Crystal	Space group	Case	Functional	Remark	Calculated energy band gap [eV]
tetragonal Rh3CuNi4	P4/mmm	on the lattice of Rh3CuAl4	SCAN	-	0.0
BaSrCrTaO6	F-43m	-	GGA-PBEsol	not the ground state	0.7
monoclinic Ga3AlAsSb2P	Pm	-	HSE06	-	1.0
CsKHgTe	F-43m	-	HSE06	-	2.6
LuHfZr2	Cmmm	-	r²SCAN	-	0.0
monoclinic CoTlSi	P2_1/m	-	PBEsol+DMFT	-	0.0
triclinic Au2HPS4	P1	on the lattice of Ag2HPS4	sX-LDA	-	2.0
RuNi4	R-3m	-	HISS	doubtful: the cell isn't fully relaxed	0.0